| Compound | Symmetry | Functional | Remark | Energy of mixing ΔE_mix (reference states: Al2Si4O11 and Al2Sn4O11, both in space group P-1) [meV/atom] |
|---|---|---|---|---|
| SnAl2Si3O11 | P1, No. 1 | rVV10 | doubtful: the cell and its end members may not have kept one structure | 64.52 |